Calculated properties

At the ωB97X-D3(BJ) level, the abstraction reaction PtCl2(CO)2 + H → PtCl(CO)2 + HCl in the gas phase shows an entropy change of the reaction at 298 K and 1 bar of 64.0 J/(mol K) and a ΔZPE_rxn of 9.2 kJ mol⁻¹.